Calculated properties

* Sr3Bi2 (space group P-3m1), Ge substituting for Bi, 1 in 12: r2SCAN+D3(BJ) total magnetic moment per cell 0.922 μB, maximum spin magnetic moment on a single atom 0.366 μB
* Ca2CuGa3Al4 (space group C222), In substituting for Ga (5-fold site), 1 in 9: r2SCAN+SOC (remark: doubtful: it includes the strain energy of another functional's geometry) substitution energy E_sub 0.55 eV